Simulation summary

Crystal	Symmetry	Method	Direct optical absorption onset E_onset at 1 μm⁻¹ [eV]	Calculated absorption onset relative to the band gap [eV]	Direct optical absorption onset E_onset at 10 μm⁻¹ [eV]	Direct-transition absorption coefficient α(589 nm) [per μm]	η_max of an ideal 0.5 μm thick solar cell (direct transitions only) [%]
NiAl2Br8	C2/c	r2SCAN+U+rVV10 shifted to the HSE06 gap	3.60	0.07	3.79	0.00	0.9
Ag1 F4 Sr1	C2/m	r2SCAN shifted to the HSE06 gap	3.16	0.10	3.16	0.00	1.0